Simulation summary

Q: What does HSE give for Cu2InGaO4 [P2/m]?
A: The theoretical band gap Eg is 1.97 eV.

Task: estimate the AM05 result for CoAu5 [Cmmm] (remark: not the ground state; doubtful: it relaxed to a cell whose proportions differ from the given one's by over 8%).
Answer: atomic volume 16.3 A^3/atom

Task: estimate the MACE-MPA-0 (machine-learned potential) result for WGe [P2_13].
Answer: softest optical mode frequency at q = 0 (negative if unstable) 42.39 cm^-1

Q: What does GGA-PBEsol give for Na2CuPS4 [I-42m]?
A: The softest optical mode frequency at q = 0 (negative if unstable) is 73.35 cm^-1, the one-third of the trace of the high-frequency dielectric tensor is 5.633 and the polarization-averaged long-wavelength refractive index is 2.373.

Task: estimate the GGA-PBEsol result for TiMoC [P31m] (remark: without LO-TO splitting).
Answer: highest Γ-point phonon frequency 699 cm^-1

Q: What does HSE give for NiGe [P6/mmm]?
A: The near-Fermi-level density of states (DOS, window half-width ≈ 0.2 eV) is 0.451 states/eV per atom and the relative energy vs. the Pnma polymorph is 116.0 meV atom⁻¹.

Task: estimate the GGA-PBEsol result for Mg6AgGa [I4/mmm].
Answer: single-crystal elastic constant C33 57.81 GPa, single-crystal elastic constant C44 24.77 GPa, Poisson's ratio (Hill) 0.302, longitudinal sound speed in the polycrystalline material 4.692 km/s, isotropic aggregate VS 2.498 km/s and Debye temperature from elastic constants 304.3 K

Q: What does GGA-PBEsol give for AgGa2Ge5 [Fmmm]?
A: The ρ_calc is 6.996 g/cc, the mean nearest-neighbour (NN) spacing is 2.869 angstrom, the lattice constant a is 8.040 angstrom, the length of lattice vector c is 8.804 angstrom and the mean Ge-site bond distance (CN = 12) is 2.952 angstrom.

Q: What does r²SCAN give for zinc-blende AlP [F-43m] (+1% uniaxial strain parallel to [110])?
A: The strain energy per atom is 0.862 meV atom⁻¹ and the uniaxial tensile stress (negative in compression) is 1.352 GPa.

Task: estimate the GGA-PBEsol result for HfCo3 [Pm-3m].
Answer: net magnetization 0.66 μB/atom
In experiments on HfCo3 (C15, Fd-3m), the saturation moment per atom is 0.09 μB.

Task: estimate the r2SCAN+D3(BJ)-ATM result for SrCaO4 [C2].
Answer: CBM effective mass 1.15 mₑ

Task: estimate the r2SCAN+D3(BJ) result for Zr2S3Se [Pm].
Answer: heat of formation -1.61 eV atom⁻¹